Li2Ni3RuO8 (Pm); r2SCAN+U; formation energy: -1.27 eV per atom
monoclinic FeAl3O6 (Cm); r2SCAN+U; formation energy: -2.93 eV per atom